HSE06 predicts that Y on Al's site next to Zn on Al's site in α-Al2O3 [R-3c] (charge 0, spin 1/2, about C1 symmetry, nucleus: Al with 6 O at 1.84 to 1.98 Å, 1.87 Å from the atom with the most spin) (remark: the isotropic part lacks core polarization) has an isotropic component of the aluminum-27 hyperfine interaction of -19.4 MHz and a b(²⁷Al) = (A_∥ − A_iso)/2 of 0.96 MHz.